Computed values

At the r²SCAN level, Sr2HfTiO6 in Amm2 (started as Cm) shows a structural energy difference relative to the Amm2 form of 0.00 meV/atom.
At the AM05 level, KYSn2O6 in Amm2 (started as Cm) shows a structural energy difference relative to the Amm2 form of 0.00 meV/atom.
At the MACE-MPA-0+D3(BJ) (machine-learned potential) level, Zr₂LaNaO₆ in Cm, No. 8 shows a structural energy difference relative to the Amm2 form of -0.13 meV/atom.
At the PBEsol level, tetragonal perovskite rubidium tantalate (remark: doubtful: it includes the strain energy of another functional's geometry) shows a structural energy difference relative to the Amm2 form of 1.81 meV/atom.
According to PBE, CuPt in Pm-3m, No. 221 (remark: doubtful: it includes the strain energy of another functional's geometry) has a structural energy difference relative to the Amm2 form of -138.2 meV/atom.
At the PBEsol level, HfZrSr₂O₆ in I4/m, No. 87 shows a structural energy difference relative to the Amm2 form of -39.52 meV/atom.
According to EAM (force field), nickel monoaluminide in Amm2, No. 38 (starting from the Pm structure) has a structural energy difference relative to the Amm2 form of 0.00 meV/atom.
According to r²SCAN+rVV10, SiSn in Pm-3m, No. 221 (remark: doubtful: it includes the strain energy of another functional's geometry) has a structural energy difference relative to the Amm2 form of 203.9 meV/atom.
At the LAK level, NbTaK₂O₆ in Fm-3m, No. 225 (remark: doubtful: it includes the strain energy of another functional's geometry) shows a structural energy difference relative to the Amm2 form of 3.08 meV/atom.
According to LDA, tetragonal barium titanate in P4mm, No. 99 (remark: doubtful: it includes the strain energy of another functional's geometry) has a structural energy difference relative to the Amm2 form of -0.72 meV/atom.
According to PBE, Hg₂SSe in R-3m, No. 166 (remark: doubtful: it includes the strain energy of another functional's geometry) has a structural energy difference relative to the Amm2 form of -68.28 meV/atom.
According to PBEsol, PZT 50/50 in R3m, No. 160 has a structural energy difference relative to the Amm2 form of -1.43 meV/atom.
At the PET-MAD-S 1.6 (machine-learned potential) level, Pb2SSe in P4/mmm (remark: doubtful: it includes the strain energy of another functional's geometry) shows a structural energy difference relative to the Amm2 form of -35.28 meV/atom.
At the rigid-ion Morse (force field) level, SnZrSr₂O₆ in I4/m, No. 87 shows a structural energy difference relative to the Amm2 form of -12.60 meV/atom.
According to PBE, cubic lead zirconate (remark: doubtful: it includes the strain energy of another functional's geometry) has a structural energy difference relative to the Amm2 form of 43.39 meV/atom.
At the AM05+U level, TiZrSr₂O₆ in P4mm, No. 99 shows a structural energy difference relative to the Amm2 form of -0.73 meV/atom.
According to PBEsol, Hf₂BiKO₆ in Amm2, No. 38 (initial symmetry: Cm (No. 8)) has a structural energy difference relative to the Amm2 form of 0.00 meV/atom.
At the PW91 level, strontium zirconate in P4mm, No. 99 (remark: doubtful: it includes the strain energy of another functional's geometry) shows a structural energy difference relative to the Amm2 form of -0.76 meV/atom.
According to PBE, Hf₂LaNaO₆ in Fm-3m, No. 225 has a structural energy difference relative to the Amm2 form of 81.90 meV/atom.
At the LDA level, BaTiS3 in P4mm (remark: doubtful) shows a structural energy difference relative to the Amm2 form of -1.75 meV/atom.
At the rigid-ion Morse (force field) level, strontium titanate in P4mm, No. 99 shows a structural energy difference relative to the Amm2 form of 0.00 meV/atom.
According to optB86b-vdW, Ga₃Au in Fm-3m, No. 225 (remark: doubtful: it includes the strain energy of another functional's geometry) has a structural energy difference relative to the Amm2 form of 18.64 meV/atom.
According to SCAN, Zr₂SrCaO₆ in Cmmm, No. 65 (remark: doubtful: it includes the strain energy of another functional's geometry) has a structural energy difference relative to the Amm2 form of -44.37 meV/atom.
At the MACE-MPA-0 (machine-learned potential) level, Ti₂LaKO₆ in P4/mmm, No. 123 (initial symmetry: Cm (No. 8)) shows a structural energy difference relative to the Amm2 form of 0.00 meV/atom.